DFT results

crystal  space group  system  method  result
MgNb2O6  Pbcn  -  hybrid DFT (HSE06)  lattice contribution to the thermal conductivity at room temperature, maximum over all directions (Boltzmann transport, HSE06) 7.70 W/m-K
barium aluminum antimonide (Ba3AlSb3)  Cmce  -  r²SCAN+rVV10  compression modulus 35 GPa
Ta3Se2S4  C2/m  -  r²SCAN+rVV10  E_form -1.1 eV atom⁻¹
Hf2AlN MAX phase  -  -  DFT (r2SCAN)  rigidity modulus 120 GPa; tensile modulus 290 GPa
TiMoTc2 intermetallic  Fm-3m  -  DFT (r2SCAN)  line resistivity at 8 nm linewidth and 300 K (square cross-section, r2SCAN with any spin-orbit coupling correction) 33.8 uOhm cm; Drude relaxation time at room temperature 24.77 fs; electrical resistivity due to phonon scattering at 77 K in the Ziman approximation, using r2SCAN with any correction for spin-orbit interaction 1.06 uOhm cm; Drude plasma frequency calculated with r2SCAN 4.28 eV; d ln ρe-ph/dT at room temperature (r2SCAN, SOC-corrected where applicable) 0.389 % per K; resistivity along the most resistive direction divided by that along the least resistive (r²SCAN, any spin-orbit correction included) 1.00
Mn2Co intermetallic  Cmcm  (130) surface plane  DFT (r2SCAN)  work function 3.9 eV
Pd5TlP  P4/mmm  -  DFT (r2SCAN)  density 11.48 g cm⁻³; decomposition energy (negative if stable) -39 meV per atom; cohesive energy 4.16 eV atom⁻¹; density of states at the Fermi energy 0.15 per eV per atom
Ta4FeGe  P4/mcc  -  DFT (r2SCAN)  density 14.45 g cm⁻³; decomposition energy (negative if stable) 44 meV per atom; cohesive energy 6.93 eV atom⁻¹; density of states at the Fermi energy 0.57 per eV per atom